{"formula": "BiGeTe3", "sg": "P-31c", "xc": "r2SCAN+rVV10", "net spin moment [μB/atom]": 0.00}
{"formula": "orthorhombic Sc2Ir2B", "sg": "Amm2, No. 38", "xc": "DFT-r2SCAN", "net spin moment [μB/atom]": 0.00}
{"formula": "LiCeO2", "sg": "P4/mmm", "xc": "DFT-r2SCAN", "net spin moment [μB/atom]": 0.00}
{"formula": "rhombohedral CaAs2O6", "sg": "R3, No. 146", "xc": "DFT-r2SCAN", "net spin moment [μB/atom]": 0.00}
{"formula": "triclinic Cs4Cu3AuTe14Se2", "sg": "P1, No. 1", "xc": "r2SCAN+rVV10", "net spin moment [μB/atom]": 0.00}
{"formula": "monoclinic Ag2NbSbO6", "sg": "C2/m, No. 12", "xc": "SCAN", "net spin moment [μB/atom]": 0.00}
{"formula": "VRu3Si2", "sg": "P4/nmm", "xc": "DFT-r2SCAN", "net spin moment [μB/atom]": 0.00}
{"formula": "tetragonal La2BiCoTiN3", "sg": "P4/nmm, No. 129", "xc": "DFT-PBEsol", "net spin moment [μB/atom]": 0.00}
{"formula": "monoclinic LaBiSbO6", "sg": "C2/c, No. 15", "xc": "r2SCAN+rVV10", "net spin moment [μB/atom]": 0.00}
{"formula": "monoclinic BaMo2O6", "sg": "C2/c, No. 15", "xc": "r2SCAN+rVV10", "net spin moment [μB/atom]": 0.00}
{"formula": "LuAl3O6", "sg": "Pna21", "xc": "DFT-r2SCAN", "net spin moment [μB/atom]": 0.00}
{"formula": "trigonal palladium monocarbide", "sg": "P3, No. 143", "xc": "r2SCAN+rVV10", "remark": "the magnetic order is undecided", "net spin moment [μB/atom]": 0.21}